Simulation summary

amorphous 2:1:2 indium-gallium-zinc oxide, O atom (bonded to 2 In, 1 Ga and 1 Zn; 2.35 Å from the defect) at interstitial H (charge -1; as a hydroxyl; nearest metals Zn at 2.5 Å, In at 2.7 Å, Ga at 2.7 Å, Ga at 2.9 Å and Ga at 3.0 Å) / LAK on r2SCAN geometries (remark: such values missed their lab check; a learned potential made the glass; it may ionize in a larger cell; metals trap two of the electrons, and in HSE06 such forms are almost never as stable as charge +1; includes a lasting rearrangement of the glass; the sign means little, as η is near 1) / quadrupole coupling C_Q of ¹⁷O 2.16 MHz
InGaZnO4 in the amorphous state, O atom (bonded to 1 In and 3 Zn; 3.57 Å from the defect) at interstitial H (charge -1; as a hydroxyl; nearest metals Ga at 2.4 Å, Ga at 2.4 Å, Zn at 2.6 Å, Zn at 3.1 Å and Zn at 3.1 Å) / r2SCAN (remark: such values missed their lab check; a learned potential made the glass; metals trap two of the electrons, and in HSE06 such forms are almost never as stable as charge +1; includes a lasting rearrangement of the glass) / quadrupole coupling C_Q of ¹⁷O 3.32 MHz / field-gradient asymmetry η 0.85
amorphous Ga-Zn-O with Ga:Zn = 1:5, O atom (bonded to 4 Zn; 3.05 Å from the defect) at an O vacancy (charge 0; the missing O was bonded to 4 Zn; nearest metals Zn at 1.6 Å, Zn at 1.7 Å, Zn at 1.7 Å, Zn at 1.9 Å and Zn at 3.7 Å) / HSE06 on r2SCAN geometries (remark: such values missed their lab check; a learned potential made the glass) / quadrupole coupling C_Q of ¹⁷O -1.96 MHz
amorphous In-Ga-Zn oxide (In:Ga:Zn = 4:1:1), O atom (bonded to 1 In and 2 Ga at 1.88 to 2.30 Å), defect-free, quenched sample 1 / LAK on r2SCAN geometries (remark: such values missed their lab check; a learned potential made the glass) / quadrupole coupling C_Q of ¹⁷O 3.71 MHz
amorphous 1:4:1 indium-gallium-zinc oxide, O atom (of a hydroxyl; neighbours Ga at 1.87 Å (which has 4 O), Ga at 2.11 Å (6 O), Ga at 2.22 Å (5 O); H at 1.008 Å; 1.01 Å from the defect) at an O vacancy holding two H (charge +2; as one H on metal and a hydroxyl; the missing O was bonded to 1 In and 2 Ga; nearest metals Ga at 1.6 Å, Ga at 2.0 Å, In at 2.6 Å, Ga at 3.2 Å and Ga at 3.3 Å) / r2SCAN (remark: such values missed their lab check; a learned potential made the glass; the sign means little, as η is near 1) / quadrupole coupling C_Q of ¹⁷O 4.19 MHz / field-gradient asymmetry η 0.86
amorphous In-Ga-Zn oxide (In:Ga:Zn = 3:1:1), O atom (bonded to 2 In, 1 Ga and 1 Zn at 1.85 to 2.23 Å), defect-free, quenched sample 2 / r2SCAN (remark: such values missed their lab check; a learned potential made the glass) / quadrupole coupling C_Q of ¹⁷O 2.94 MHz / field-gradient asymmetry η 0.78
amorphous In-Ga-Zn oxide (In:Ga:Zn = 1:3:6), O atom (bonded to 1 Ga and 3 Zn; 2.74 Å from the defect) at an O vacancy holding one H (charge -1; as H on metal; the missing O was bonded to 1 Ga and 2 Zn; nearest metals Ga at 1.5 Å, Zn at 1.7 Å, Zn at 1.8 Å, Zn at 2.7 Å and Ga at 3.3 Å) / r2SCAN (remark: such values missed their lab check; a learned potential made the glass; metals trap two of the electrons, and in HSE06 such forms are almost never as stable as charge +1) / quadrupole coupling C_Q of ¹⁷O 2.26 MHz / field-gradient asymmetry η 0.77
amorphous In-Ga-Zn oxide (In:Ga:Zn = 4:2:3), O atom (bonded to 2 In and 1 Ga; 3.63 Å from the defect) at an O vacancy (charge 0; the missing O was bonded to 3 In; nearest metals In at 1.5 Å, In at 2.1 Å, In at 2.5 Å, Zn at 2.8 Å and Zn at 3.3 Å) / r2SCAN (remark: such values missed their lab check; a learned potential made the glass) / quadrupole coupling C_Q of ¹⁷O 5.04 MHz / field-gradient asymmetry η 0.30
amorphous 1:1:2 indium-gallium-zinc oxide, O atom (bonded to 2 In, 1 Ga and 1 Zn; 2.99 Å from the defect) at interstitial H (charge -1; as H on metal; nearest metals Zn at 1.5 Å, In at 2.0 Å, In at 3.3 Å, Zn at 3.6 Å and In at 3.7 Å) / LAK on r2SCAN geometries (remark: such values missed their lab check; a learned potential made the glass; usually not the lowest form at this charge; includes a lasting rearrangement of the glass; the sign means little, as η is near 1) / quadrupole coupling C_Q of ¹⁷O -1.39 MHz
amorphous In-Ga-Zn oxide (In:Ga:Zn = 2:1:1), O atom (bonded to 2 In and 1 Ga; 3.74 Å from the defect) at interstitial H (charge -1; as a hydroxyl; nearest metals Ga at 2.3 Å, Zn at 2.5 Å, In at 2.7 Å, In at 2.8 Å and Zn at 2.8 Å) / LAK on r2SCAN geometries (remark: such values missed their lab check; a learned potential made the glass; it may ionize in a larger cell; metals trap two of the electrons, and in HSE06 such forms are almost never as stable as charge +1; includes a lasting rearrangement of the glass) / quadrupole coupling C_Q of ¹⁷O 3.98 MHz
amorphous In-Zn-O with In:Zn = 1:3, O atom (bonded to 3 In and 1 Zn; 3.52 Å from the defect) at an O vacancy (charge +2; the missing O was bonded to 1 In and 3 Zn; nearest metals Zn at 2.1 Å, In at 2.2 Å, Zn at 2.3 Å, Zn at 2.4 Å and In at 3.4 Å) / HSE06 on r2SCAN geometries (remark: such values missed their lab check; a learned potential made the glass; includes a lasting rearrangement of the glass) / quadrupole coupling C_Q of ¹⁷O 2.67 MHz
amorphous 1:2:1 indium-gallium-zinc oxide, O atom (bonded to 2 Ga and 2 Zn at 1.88 to 2.03 Å), pristine structure from quench run 1 / r2SCAN with semicore states (remark: such values missed their lab check; a learned potential made the glass; the sign means little, as η is near 1) / quadrupole coupling C_Q of ¹⁷O -1.99 MHz